{"compound": "monoclinic Ca4Bi2O", "space_group": "P2_1/m", "method": "r²SCAN+rVV10", "stiffness coefficient c46 [GPa]": 3.4}
{"compound": "tetragonal Hf8RhPd3", "space_group": "P4/mmm", "method": "r2SCAN meta-GGA", "ε′(633 nm)": -1.2, "absorptive part ε_2 of the complex permittivity for 633 nm light": 28}